Formula; Space group; Theory; me* (DOS) [mₑ]; Effective density of states for electrons at room temperature [cm⁻³]; CB1–CB2 separation [eV]; Effective hole mass [mₑ]; m*_DOS,h [mₑ]; Hole effective density of states (Nv) at room temperature [cm⁻³]
Sr7V4Te12O41; P-1; r2SCAN meta-GGA; 15; 1.5e+21; 0.37; 12; 7.4; 5.1e+20